Calculated properties

BaZrTe3 (Pnma) by r²SCAN+rVV10 => G-modulus 21 GPa, E 54 GPa
Ni2AlSi (P21, #4) by r2SCAN => G-modulus 81 GPa, E 212 GPa